Calculations on CdGa2GeO6 (C2/c) with HSE06 yield a calculated E_g of 3.50 eV.